DFT-r2SCAN run on hexagonal Y8IrIn3 (P63mc) finished: average atomic basin volume of yttrium from Bader analysis = 19.5 Å³, average atomic basin volume of iridium from Bader analysis = 43.1 Å³, average atomic basin volume of indium from Bader analysis = 45.2 Å³
r²SCAN+rVV10 run on Tl3HBr4 (Pmn21) finished: average atomic basin volume of thallium from Bader analysis = 31.7 Å³, average atomic basin volume of hydrogen from Bader analysis = 3.8 Å³, average atomic basin volume of bromine from Bader analysis = 36.3 Å³
r²SCAN+rVV10 run on monoclinic Rb3DySc2Te6 (C2/m) finished: average atomic basin volume of rubidium from Bader analysis = 29.3 Å³, average atomic basin volume of dysprosium from Bader analysis = 17.9 Å³, average atomic basin volume of scandium from Bader analysis = 12.2 Å³, average atomic basin volume of tellurium from Bader analysis = 47.5 Å³
DFT-r2SCAN run on orthorhombic Sc3Co4P4 (Immm) finished: average atomic basin volume of scandium from Bader analysis = 9.7 Å³, average atomic basin volume of cobalt from Bader analysis = 11.5 Å³, average atomic basin volume of phosphorus from Bader analysis = 17.2 Å³
r²SCAN+rVV10 run on triclinic Na2AuSbCl6 (P1) finished: average atomic basin volume of sodium from Bader analysis = 9.4 Å³, average atomic basin volume of gold from Bader analysis = 28.9 Å³, average atomic basin volume of antimony from Bader analysis = 19.1 Å³, average atomic basin volume of chlorine from Bader analysis = 32.4 Å³
DFT-r2SCAN run on Pd3CuAl (Cmcm) finished: average atomic basin volume of palladium from Bader analysis = 17.4 Å³, average atomic basin volume of copper from Bader analysis = 10.9 Å³, average atomic basin volume of aluminum from Bader analysis = 6.0 Å³
r²SCAN+rVV10 run on triclinic AuAsS4 (P-1) finished: average atomic basin volume of gold from Bader analysis = 24.4 Å³, average atomic basin volume of arsenic from Bader analysis = 14.8 Å³, average atomic basin volume of sulfur from Bader analysis = 29.0 Å³
DFT-r2SCAN run on orthorhombic YHf2Sn (Cmcm) finished: average atomic basin volume of yttrium from Bader analysis = 18.2 Å³, average atomic basin volume of hafnium from Bader analysis = 20.9 Å³, average atomic basin volume of tin from Bader analysis = 39.7 Å³
DFT-r2SCAN run on monoclinic CuZn5Ga (C2/c) finished: average atomic basin volume of copper from Bader analysis = 13.5 Å³, average atomic basin volume of zinc from Bader analysis = 14.8 Å³, average atomic basin volume of gallium from Bader analysis = 18.2 Å³
DFT-r2SCAN run on monoclinic MgZr3P4 (P2/c) finished: average atomic basin volume of magnesium from Bader analysis = 5.6 Å³, average atomic basin volume of zirconium from Bader analysis = 13.6 Å³, average atomic basin volume of phosphorus from Bader analysis = 25.7 Å³
DFT-r2SCAN run on tetragonal LiPa5Se8 (I-4) finished: average atomic basin volume of lithium from Bader analysis = 4.2 Å³, average atomic basin volume of protactinium from Bader analysis = 21.7 Å³, average atomic basin volume of selenium from Bader analysis = 27.5 Å³
DFT-r2SCAN run on tetragonal MnPt15Zn4 (P4/mmm) finished: average atomic basin volume of manganese from Bader analysis = 9.5 Å³, average atomic basin volume of platinum from Bader analysis = 16.5 Å³, average atomic basin volume of zinc from Bader analysis = 9.7 Å³
DFT-r2SCAN run on monoclinic RbK2AgF6 (P21/c) finished: average atomic basin volume of rubidium from Bader analysis = 25.8 Å³, average atomic basin volume of potassium from Bader analysis = 20.2 Å³, average atomic basin volume of silver from Bader analysis = 12.6 Å³, average atomic basin volume of fluorine from Bader analysis = 17.1 Å³
DFT-r2SCAN run on monoclinic PdPtSbO6 (C2/c) finished: average atomic basin volume of palladium from Bader analysis = 13.1 Å³, average atomic basin volume of platinum from Bader analysis = 12.2 Å³, average atomic basin volume of antimony from Bader analysis = 9.1 Å³, average atomic basin volume of oxygen from Bader analysis = 11.4 Å³
r²SCAN+rVV10 run on monoclinic Rb2Li2P2Se6 (C2/m) finished: average atomic basin volume of rubidium from Bader analysis = 29.7 Å³, average atomic basin volume of lithium from Bader analysis = 4.1 Å³, average atomic basin volume of phosphorus from Bader analysis = 14.7 Å³, average atomic basin volume of selenium from Bader analysis = 39.7 Å³
DFT-r2SCAN run on tetragonal Hf4ZrPd (P4/mmm) finished: average atomic basin volume of hafnium from Bader analysis = 20.1 Å³, average atomic basin volume of zirconium from Bader analysis = 22.5 Å³, average atomic basin volume of palladium from Bader analysis = 22.0 Å³